DFT results

TASK gives In_i near the a-HfO2/a-In3GaZn2O8 interface (1.0 Å into the amorphous HfO2 from interface 1, bonded to 4 O at charge +3, bonded to 1 In + 3 O at charge +1) (remark: one site in one model; a metastable level in HSE06; includes a wider rearrangement of the stack; not converged with the cell's size; the same calculation in HSE06 missed its lab check) a (+3/+2) charge transition level above the a-In3GaZn2O8 VBM of 1.13 eV and a (+2/+1) charge transition level above the a-In3GaZn2O8 VBM of 0.63 eV.